According to DFT (r2SCAN), an O atom (bonded to 2 Ga and 1 Zn; 3.54 Å from the defect) at interstitial H (charge -1; as a hydroxyl; nearest metals Ga at 2.3 Å, Ga at 2.4 Å, Ga at 2.6 Å, Zn at 2.7 Å and Ga at 3.1 Å) in amorphous GaZnO_x (Ga/Zn = 5/1) (remark: not checked against measurements; a learned potential made the glass; metals trap two of the electrons; without the cell's charged background, about 0.2 eV higher per unit of positive charge; with the core hole its sign may differ) has an initial-state O 1s binding-energy shift (relative to its element's mean in the defect-free film) of -0.35 eV and an initial-state O 1s binding-energy shift (relative to the same atom without the defect) of -0.12 eV. At the DFT (r2SCAN) level, interstitial oxygen near the SiO₂/Si(001) heterointerface (2.8 Å into the Si from interface 1, bonded to 2 Si at charge 0) (remark: one site in one model; shallow levels aren't counted) shows a stable charge across the gap of Si of 0.00 e.